First-principles data

When MgZrNb2N4 (magnesium zirconium niobium nitride) (#58) is calculated with DFT-r2SCAN, the net spin moment is 0.0 Bohr magnetons per atom.
When Ba3CdTa2O9 (barium cadmium tantalate) (#164) is calculated with DFT-HSE06, the net spin moment is 0.0 Bohr magnetons per atom.
When KCr2F6 (potassium chromium fluoride) (#43) is calculated with r²SCAN+U (remark: the magnetic order is undecided), the net spin moment is 0.8 Bohr magnetons per atom.
When Tl2ZnBr4 (Fd-3m) is calculated with r²SCAN+rVV10, the net spin moment is 0.0 Bohr magnetons per atom.
When Li2Pt2Ga3Sn (R3m) is calculated with DFT-r2SCAN, the net spin moment is 0.0 Bohr magnetons per atom.
When NaCuNiF6 (sodium copper nickel fluoride) (#148) is calculated with r²SCAN+rVV10, the net spin moment is 0.0 Bohr magnetons per atom.
We ran DFT-r2SCAN on NaCrOS (#109) and found that its net spin moment is 0.8 Bohr magnetons per atom.
We ran DFT-PBEsol on Rb2Nb3Tc3Te6 (rubidium niobium technetium telluride) (#174) and found that its net spin moment is 0.0 Bohr magnetons per atom.
We ran r²SCAN+rVV10 on CaV2O6 (calcium metavanadate) (#15) and found that its net spin moment is 0.0 Bohr magnetons per atom.
We ran DFT-r2SCAN on CoBeB (cobalt beryllium boride) (#46) and found that its net spin moment is 0.0 Bohr magnetons per atom.
We ran DFT-r2SCAN on the Na-Mg-Sn compound Na2MgSn (#216) and found that its net spin moment is 0.0 Bohr magnetons per atom.
We ran r²SCAN+rVV10 on RbHgCl3 (Pm-3m) and found that its net spin moment is 0.0 Bohr magnetons per atom.
When Sm2Ni3Ge (samarium nickel germanide) (#166) is calculated with DFT-PBE (remark: 4f moments left out), the net spin moment is 0.0 Bohr magnetons per atom.
When tetragonal RbCrF3 perovskite is calculated with r²SCAN+U, the net spin moment is 0.0 Bohr magnetons per atom.
When SrScO2F (#63) is calculated with r²SCAN+rVV10, the net spin moment is 0.0 Bohr magnetons per atom.
When ArNi2O4 (#166) is calculated with r²SCAN+rVV10, the net spin moment is 0.0 Bohr magnetons per atom.
When Bi2HgTe3 (bismuth mercury telluride) (#166) is calculated with r²SCAN+rVV10, the net spin moment is 0.0 Bohr magnetons per atom.
When MgZr3Nb5 (I4mm) is calculated with DFT-r2SCAN, the net spin moment is 0.0 Bohr magnetons per atom.
When Hg2CdZnTe4 (mercury cadmium zinc telluride) (#121) is calculated with r²SCAN+rVV10, the net spin moment is 0.0 Bohr magnetons per atom.
When BaPaUO6 (barium protactinium uranium oxide) (#19) is calculated with r²SCAN+U, the net spin moment is 0.0 Bohr magnetons per atom.
We ran DFT-PBE on Ca2BiO2(AsO4) (#36) and found that its net spin moment is 0.0 Bohr magnetons per atom.
We ran r²SCAN+rVV10 on TcCl4 (technetium tetrachloride) (#65) and found that its net spin moment is 0.0 Bohr magnetons per atom.
When SrRh2P2 (strontium rhodium phosphide) (#139) is calculated with DFT-PBE, the net spin moment is 0.0 Bohr magnetons per atom.
When LaAcUO6 (lanthanum actinium uranium oxide) (#156) is calculated with DFT-r2SCAN, the net spin moment is 0.0 Bohr magnetons per atom.